Calculated properties

r²SCAN+rVV10 gives CrCl2 (No. 58) a calculated Eg of 1.3 eV.
HSE06 predicts that Li3ZnInSi2 (P63mc) has a calculated Eg of 0.1 eV.
r²SCAN+rVV10 predicts that LaPtAs (No. 194) has a total magnetic moment per atom of 0.0 Bohr magnetons per atom.
r2SCAN gives Mn2Rh4PtAlB2 (No. 127) a lowest energy among non-FM spin configurations, referenced to FM of -54 meV per magnetic atom.
DD-r²SCANH with spin-orbit coupling gives Pb3Mg3HfO6(SO4)2 (No. 150) a minimum direct energy gap less the fundamental gap with the dielectric-dependent hybrid DD-r²SCANH of 0.08 eV.
r2SCAN predicts that URhPtGaSi (No. 129) has a total magnetic moment per atom of 0.0 Bohr magnetons per atom.
r²SCAN+D3 gives HP2O2F3 (No. 2) a total magnetic moment per atom of 0.0 Bohr magnetons per atom.
PBE predicts that HfIr3B4 (No. 176) has a theoretical density of 15.01 g cm⁻³, a formation energy with respect to competing phases of 8 meV/atom, an energy of cohesion of 7.19 eV per atom and a density of states at the Fermi level of 0.31 per eV per atom.